| Formula | Case | Theory | Remark | Result |
|---|---|---|---|---|
| gallium interstitial near the heterointerface of an amorphous HfO$_{2}$ film on amorphous InGaZn$_{4}$O$_{7}$ | distance to interface 2 = 0.1 Å, in a-HfO$_{2}$, CN(O) = 5 at q = +3, CN(O) = 5 at q = +1 | HISS | one site in one model; a metastable level in HSE06; the same calculation in HSE06 missed its lab check | transition level above valence band of amorphous InGaZn4O7 (+2/+1) 2.70 eV |
| nitrogen on the oxygen site near the interface of a-Al$_{2}$O$_{3}$ on a-InGaZn$_{4}$O$_{7}$ | at a depth of 0.0 Å in amorphous Al$_{2}$O$_{3}$ from interface 1, with 2 Al and 2 Zn nearest neighbors | HSE06 hybrid DFT | one site in one model; a metastable level; this method missed its lab check | transition level above valence band of amorphous InGaZn4O7 (0/-1) 1.39 eV; transition level below conduction band of amorphous InGaZn4O7 (0/-1) 1.08 eV; transition level above valence band of amorphous Al2O3 (0/-1) 1.25 eV; transition level below conduction band of amorphous Al2O3 (0/-1) 4.19 eV |